Computed values

According to r2SCAN on HSE06 geometries, the H–Ge complex (H_i–Ge_Si) in Si-I (0 charge state, S = 1/2, near-C3v symmetry) (remark: this charge is never the stable one; probably depends on the cell's size) has a sum of Ge atomic spin populations of 0.15 electrons, a sum of H atomic spin populations of 0.06 electrons and a sum of Si atomic spin populations of 0.79 electrons.
At the DD-PBE0 on HSE06 geometries level, a silicon–germanium divacancy (V_Si–V_Ge) in zinc-blende Si0.5Ge0.5 (ordered alloy, defect charge -2, spin state S = 1, approximate point group Cs) shows a sum of Ge atomic spin populations of 1.20 electrons and a sum of Si atomic spin populations of 0.80 electrons.